Simulation summary

According to B3LYP+D3(BJ), monoclinic Hf2ZrSnTi4O16 (space group C2, no. 5) (remark: doubtful: it includes the strain energy of another functional's geometry) has a ΔH_mix relative to HfZrTi2O8 (I-4) and HfSnTi2O8 (I-4) of -0.106 meV/atom.